[ωB97M-V//ωB97X-D3(BJ)] the gas-phase oxidative addition CoCl2 + CH3CH2I → Co(C2H5)Cl2I (remark: this method missed its lab check on activation energies; backside and radical paths weren't searched): enthalpy of activation at 298 K (doublet pathway, from separated reactants) = 161.8 kJ/mol
[ωB97M-V//ωB97X-D3(BJ)] the gas-phase addition Mo((CH3)3CN)2Cl2 + Si2H6 → Mo(SiH3NC(CH3)3)((CH3)3CN)(SiH3)Cl2 (remark: not checked against measurements): activation enthalpy ΔH‡ at 298 K for the singlet pathway from isolated reactants = 103.5 kJ/mol
[r2SCAN-D4//ωB97X-D3(BJ)] gas-phase oxidative addition Mo(EtCp)2 + CH4 → MoH(EtCp)2(CH3) (remark: the same calculation in ωB97M-V missed its lab check on activation energies): activation enthalpy ΔH‡ at 298 K for the singlet pathway from isolated reactants = 51.0 kJ/mol
[r2SCAN-D4//ωB97X-D3(BJ)] gas-phase protolysis NbCp(CO)4 + CH3OH → Nb(CH3O)(CO)4 + CpH (remark: the same calculation in ωB97M-V missed its lab check on activation energies; the saddle lies below the separated products): activation enthalpy ΔH‡ at 298 K for the singlet pathway from isolated reactants = 90.4 kJ/mol
[ωB97M-V//ωB97X-D3(BJ)] gas-phase reaction Hf(MeCp)2(CH3)2 + Si(OH)2(OSiH3)2 → Hf(OSi(OH)(OSiH3)2)(MeCp)2(CH3) + CH4, second reactant: a molecular model of a geminal silanol; surface modeled: silica (remark: not checked against measurements): activation enthalpy ΔH‡ at 298 K for the singlet pathway from isolated reactants = -0.3 kJ/mol
[ωB97M-V//ωB97X-D3(BJ)] formation of VOCl₂ and CH₃Cl from VOCl₃ and CH₃ via gas-phase abstraction (remark: this method missed its lab check on activation energies): enthalpy of activation at 298 K (doublet pathway, from separated reactants) = 16.9 kJ/mol
[r2SCAN-D4//ωB97X-D3(BJ)] the gas-phase addition WOF4 + H2S → W(OH)(SH)F4 (remark: not checked against measurements): activation enthalpy ΔH‡ at 298 K for the singlet pathway from isolated reactants = 84.4 kJ/mol
[CCSD(T)//ωB97X-D3(BJ)] gas-phase conversion of Ti(OH)₃F to Ti(OH)₄ via protonolysis by H₂O with release of HF (remark: the same calculation in ωB97M-V missed its lab check on activation energies; the saddle lies below the separated products; its basis overbinds saddles with such heavy atoms, so the barrier is probably too low): activation enthalpy ΔH‡ at 298 K for the singlet pathway from isolated reactants = 28.0 kJ/mol
[ωB97M-V//ωB97X-D3(BJ)] gas-phase protolysis SiH(CH3)3 + CH3C(O)OH → SiH(CH3)2(OC(CH3)(O)) + CH4 (remark: this method missed its lab check on activation energies): activation enthalpy ΔH‡ at 298 K for the singlet pathway from isolated reactants = 152.9 kJ/mol
[CCSD(T)//ωB97X-D3(BJ)] gas-phase oxidative addition of H₂S to MoCl₄ to form MoH(SH)Cl₄ (remark: the same calculation in ωB97M-V missed its lab check on activation energies; its basis overbinds saddles with such heavy atoms, so the barrier is probably too low): activation enthalpy ΔH‡ at 298 K for the triplet pathway from isolated reactants = 223.7 kJ/mol
[PBE0-D3(BJ)//ωB97X-D3(BJ)] gas-phase abstraction Rh(C2H4)2(acac) + Br → Rh(CH3C(O)CHC(CH2)O)(C2H4)2 + HBr, acac: acetylacetonate (remark: the same calculation in ωB97M-V missed its lab check on activation energies; the saddle lies below the separated products): enthalpy of activation at 298 K (doublet pathway, from separated reactants) = 7.8 kJ/mol
[PBE0-D3(BJ)//ωB97X-D3(BJ)] the gas-phase abstraction Hf(CH3O)4 + CH3 → Hf(CH3O)3(HCHO) + CH4 (remark: the same calculation in ωB97M-V missed its lab check on activation energies): enthalpy of activation at 298 K (doublet pathway, from separated reactants) = 24.0 kJ/mol
[ωB97M-V//ωB97X-D3(BJ)] gas-phase formation of GeH₃I and AlHI₂ from GeH₄ and AlI₃ via ligand exchange (remark: not checked against measurements): activation enthalpy ΔH‡ at 298 K for the singlet pathway from isolated reactants = 85.7 kJ/mol
[PW6B95-D3(BJ)//ωB97X-D3(BJ)] gas-phase protonolysis of (EtCp)Rh(CO)2 by HCOOH, giving Rh(HCOO)(CO)₂ and EtCpH, EtCpH: 1-ethylcyclopentadiene (remark: the same calculation in ωB97M-V missed its lab check on activation energies; part of the path wasn't followed, so the barrier may be higher): activation enthalpy ΔH‡ at 298 K for the singlet pathway from isolated reactants = 96.0 kJ/mol
[ωB97M-V//ωB97X-D3(BJ)] gas-phase conversion of Ti(CH₃O)₃Cl to Ti(CH₃O)₄ via protonolysis by CH₃OH with release of HCl (remark: this method missed its lab check on activation energies; the saddle lies below the separated products): activation enthalpy ΔH‡ at 298 K for the singlet pathway from isolated reactants = 7.5 kJ/mol
[PW6B95-D3(BJ)//ωB97X-D3(BJ)] gas-phase formation of WHBr₄ and GeH₃Br from WBr₅ and GeH₄ via ligand exchange (remark: not checked against measurements; strong spin-orbit coupling is left out): enthalpy of activation at 298 K (doublet pathway, from separated reactants) = 54.7 kJ/mol
[PW6B95-D3(BJ)//ωB97X-D3(BJ)] the gas-phase oxidative addition WCp2 + PH3 → WH(PH2)Cp2 (remark: the same calculation in ωB97M-V missed its lab check on activation energies; strong spin-orbit coupling is left out): activation enthalpy ΔH‡ at 298 K for the triplet pathway from isolated reactants = 89.1 kJ/mol
[CCSD(T)//ωB97X-D3(BJ)] the gas-phase protolysis NiCl2 + CH3C(O)OH → Ni(CH3C(O)O)Cl + HCl (remark: the same calculation in ωB97M-V missed its lab check on activation energies; its basis overbinds saddles with such heavy atoms, so the barrier is probably too low): activation enthalpy ΔH‡ at 298 K for the triplet pathway from isolated reactants = -42.5 kJ/mol
[ωB97M-V//ωB97X-D3(BJ) (ωB97X-V for some structures)] gas-phase insertion pathway from W(CH₃)₆ + SiCl₂ to W(SiCl₂CH₃)(CH₃)₅ (remark: this method missed its lab check on activation energies): activation enthalpy ΔH‡ at 298 K for the singlet pathway from isolated reactants = -8.2 kJ/mol
[PBE0-D3(BJ)//ωB97X-D3(BJ)] gas-phase insertion pathway from Sn(CH₃)₄ + GeH₂ to Sn(GeH₂CH₃)(CH₃)₃ (remark: the same calculation in ωB97M-V missed its lab check on activation energies): activation enthalpy ΔH‡ at 298 K for the singlet pathway from isolated reactants = -8.3 kJ/mol
[PW6B95-D3(BJ)//ωB97X-D3(BJ)] gas-phase conversion of SiBrI₃ to SiI₄ via protonolysis by HI with release of HBr (remark: the same calculation in ωB97M-V missed its lab check on activation energies): activation enthalpy ΔH‡ at 298 K for the singlet pathway from isolated reactants = 157.8 kJ/mol
[ωB97M-V//ωB97X-D3(BJ)] gas-phase protolysis MoHCp2I + HI → MoCp2I2 + H2 (remark: this method missed its lab check on activation energies): activation enthalpy ΔH‡ at 298 K for the singlet pathway from isolated reactants = 100.2 kJ/mol
[r2SCAN-D4//ωB97X-D3(BJ)] gas-phase formation of Al(CH₃)ClI and SiH₂ICH₃ from Al(CH₃)₂Cl and SiH₂I₂ via ligand exchange (remark: not checked against measurements): activation enthalpy ΔH‡ at 298 K for the singlet pathway from isolated reactants = 74.8 kJ/mol
[PW6B95-D3(BJ)//ωB97X-D3(BJ)] the gas-phase oxidative addition Ru(CH2CHCH2)2 + NH3 → RuH(CH2CHCH2)2(NH2) (remark: the same calculation in ωB97M-V missed its lab check on activation energies): activation enthalpy ΔH‡ at 298 K for the singlet pathway from isolated reactants = 22.3 kJ/mol